DFT results

According to rigid-ion Morse (force field), CuAlTi2O6 (R3) has a shear modulus (Hill average) of 80.57 GPa, a Young's modulus (Hill average) of 211.5 GPa, an elastic constant C11 of 356.5 GPa, an elastic constant C12 of 142.0 GPa, an elastic constant C13 of 87.19 GPa and an elastic constant C33 of 352.1 GPa.
At the DFT (PBE) level, CaCd2Zn3O6 (P3m1) shows a density of 5.205 g/cm³, a mean distance to the nearest neighbour of 2.053 Å, a lattice constant a of 3.480 Å, a lattice constant c of 16.95 Å and a mean distance from the Ca site to its 4 nearest neighbours of 2.199 Å.